Computed values

Compound & Space group & Functional & Result \\
\hline
Ag$_2$Pd$_2$Al$_3$ intermetallic & Imm2 & PET-OMAD-S (machine-learned potential) & formation energy -0.45 eV/atom \\
Cu$_2$AuSbSe$_4$ & I-42m & vdW-DF2 & calculated band gap 0.00 eV \\